Simulation summary

PBEsol gives WGeSi (Ibam, No. 72) a density of states N(E) averaged over approximately EF ± 0.4 eV of 0.199 states/eV per atom.
revPBE predicts that Sr2HfFeO6 (Fm-3m, No. 225) (FM) (remark: doubtful) has a density of states N(E) averaged over approximately EF ± 0.4 eV of 0.304 states/eV per atom and a near-EF spin polarization of -97.64 %.
PBEsol gives Hf2NbTi3C6 (C2/m, No. 12) ((001) biaxial strain, ε = -3.6%) a density of states N(E) averaged over approximately EF ± 0.4 eV of 0.212 states/eV per atom.
r2SCAN gives ZrFe6Si6 (Cmmm) (+1.5% uniaxial strain along [1-100]) a density of states N(E) averaged over approximately EF ± 0.4 eV of 0.633 states/eV per atom and a largest local magnetic moment (spin contribution) of 2.033 μB.
PBE predicts that InCuO (P-42m) has a density of states N(E) averaged over approximately EF ± 0.4 eV of 0.413 states/eV per atom.
PBEsol predicts that a two-dimensional structure of CuF2 (with the lattice vectors of AgF2) has a density of states N(E) averaged over approximately EF ± 0.4 eV of 0.273 states/eV per atom, a near-EF spin polarization of -35.14 % and a largest local magnetic moment (spin contribution) of 0.649 μB.
PBE predicts that RuCuAl4 (P4/nmm, No. 129) ((001) biaxial strain, ε = +2%) has a density of states N(E) averaged over approximately EF ± 0.4 eV of 0.427 states/eV per atom, a strain-induced change in total energy of 6.662 meV/atom and an average of the two in-plane principal stresses (tension taken as positive) of 3.285 GPa.
optB88-vdW predicts that Ti2SiGe3 (P3m1, No. 156) (with the lattice vectors of Sn2SiGe3) has a density of states N(E) averaged over approximately EF ± 0.4 eV of 0.614 states/eV per atom.
r2SCAN predicts that NbWRu2O8 (P2/m, No. 10) ((100) biaxial strain, ε = +1.6%) has a density of states N(E) averaged over approximately EF ± 0.4 eV of 0.549 states/eV per atom.
PBE+U predicts that Fe3N4 (Fd-3m, No. 227) (with the lattice vectors of Fe3O4) (remark: doubtful) has a density of states N(E) averaged over approximately EF ± 0.4 eV of 0.390 states/eV per atom and a near-EF spin polarization of 48.03 %.
PBEsol predicts that ScTaInC (P-6m2) has a density of states N(E) averaged over approximately EF ± 0.4 eV of 0.373 states/eV per atom.
PBE predicts that PdPt5GeSi5 (Pmm2, No. 25) has a density of states N(E) averaged over approximately EF ± 0.4 eV of 0.174 states/eV per atom.
r2SCAN+rVV10 predicts that MnRu2Al (I4/mmm) (-3% biaxial strain in the (001) plane) has a density of states N(E) averaged over approximately EF ± 0.4 eV of 0.460 states/eV per atom and a largest local magnetic moment (spin contribution) of 2.771 μB.
LDA gives TaGeSi (P4mm, No. 99) a density of states N(E) averaged over approximately EF ± 0.4 eV of 0.278 states/eV per atom.
r2SCAN gives La2ScIn9 (P-3m1, No. 164) a density of states N(E) averaged over approximately EF ± 0.4 eV of 0.436 states/eV per atom.
PBEsol predicts that Pt4GeSi3 (Cmc2_1, No. 36) (+1% biaxial strain in (001), no Poisson relaxation) has a density of states N(E) averaged over approximately EF ± 0.4 eV of 0.264 states/eV per atom, a strain-induced change in total energy of 3.622 meV/atom and an average of the two in-plane principal stresses (tension taken as positive) of 3.916 GPa.